Calculated properties

When Ag3Ga2P3 (space group P-4) is calculated with r2SCAN+rVV10, the formation energy is -0.17 eV per atom.
We ran r2SCAN+rVV10 on Mn6CN2 (space group Pnnm) and found that its formation energy is -0.34 eV per atom.
When Bi2FeO5 (space group P1) is calculated with r2SCAN+U+rVV10, the formation energy is -1.38 eV per atom.
We ran DFT (r2SCAN) on Cs2NiO3 (space group Cmcm) and found that its formation energy is -1.17 eV per atom.